Calculated properties

BEEF-vdW predicts that CeOs2Si2 (I4/mmm, tetragonal) has a near-Fermi-level density of states (DOS, window half-width ≈ 0.2 eV) of 1.301 states/eV per atom.